Q: What does optB88-vdW give for TiHfTaSe6 (space group Cm)?
A: The average DOS within approximately ±0.2 eV of the Fermi level is 0.418 states/eV per atom.

Q: What does v2-sregTM give for the (010) surface plane of RhFeS₄ (space group P2₁/c) (11.0 Å thick film)?
A: The average DOS within approximately ±0.2 eV of the Fermi level is 0.198 states/eV per atom, the spin polarization around the Fermi energy is -14.66 % and the highest spin magnetic moment among all atomic sites is 0.846 Bohr magnetons.

Q: What does PBEsol give for NiSrGe₂ (space group Cmmm)?
A: The average DOS within approximately ±0.2 eV of the Fermi level is 0.509 states/eV per atom.

Task: estimate the PBEsol result for the (100) surface plane of InCuY₄ (space group P2₁/m) (10.4 Å thick film).
Answer: average DOS within approximately ±0.2 eV of the Fermi level 1.262 states/eV per atom

Q: What does r2SCAN+rVV10 give for the (001) surface plane of Ni₂Mo (space group I4/mmm) (5.4 Å thick film)?
A: The average DOS within approximately ±0.2 eV of the Fermi level is 0.930 states/eV per atom.

Q: What does PBEsol give for Al₂CuPd₂Y₃Mg (space group Amm2)?
A: The average DOS within approximately ±0.2 eV of the Fermi level is 0.633 states/eV per atom.

Q: What does PBEsol give for the (110) surface plane of Hf₃Se (space group I-4) (15.3 Å thick film)?
A: The average DOS within approximately ±0.2 eV of the Fermi level is 0.818 states/eV per atom.

Q: What does TM give for the (001) surface plane of Sn₂In (space group I4/mmm) (7.4 Å thick film) (remark: doubtful)?
A: The average DOS within approximately ±0.2 eV of the Fermi level is 0.700 states/eV per atom.